Within LC-ωPBE-D3(BJ)/SMD//B3LYP-D4, the process CH$_{3}$C(O)OOH + SiH$_{3}$(OH) → CH$_{3}$COOH + SiH$_{2}$(OH)$_{2}$ in the aqueous phase (1 mol dm⁻³ in pure water, undissociated forms, no explicit solvent) (remark: checked against only a few measurements) is found to have a Gibbs energy of reaction at 25 °C of -446.1 kJ/mol.